1. elemental tantalum (space group Im-3m, No. 229), randomly distributed substitutional Sn on Ta sites, N_defects/N_sites = 6.0/100: PBEsol root-mean-square displacement of atoms from their ideal lattice positions 0.07 Å, ε₁,max over all cells, relative to the perfect crystal at equal volume, ±2 points 0.4 %
2. CuAl2 (space group I4/mcm), randomly placed Ti atoms on Al sites, 2.9 per 100 lattice sites, or 4% of the Al sites: PBEsol root-mean-square displacement of atoms from their ideal lattice positions 0.09 Å, ε₁,max over all cells, relative to the perfect crystal at equal volume, ±2 points 0.6 %
3. Al (space group Fm-3m), randomly placed Sb atoms on Al sites, 12.0 per 100 lattice sites: PBEsol (remark: a cell changed shape, which a film might not allow) root-mean-square displacement of atoms from their ideal lattice positions 0.21 Å, ε₁,max over all cells, relative to the perfect crystal at equal volume, ±2 points 3.6 %
4. Ru (space group P63/mmc), randomly placed W atoms on Ru sites, 3.1 per 100 lattice sites: PBEsol root-mean-square displacement of atoms from their ideal lattice positions 0.01 Å, ε₁,max over all cells, relative to the perfect crystal at equal volume, ±2 points 0.1 %